r2SCAN+rVV10 gives the (112̄0) face of trigonal MnNaCs₂H₆ (P3̄m1, no. 164) (12.4 Å film) a net magnetization of 0.20 μ_B/atom.